At the DFT-HSE06 level, NiGaS2 (P-4m2) shows a calculated band gap of 1.11 eV.
At the DFT-HSE06 level, AlBa3F9 (Pnma, no. 62) shows a calculated band gap of 8.95 eV.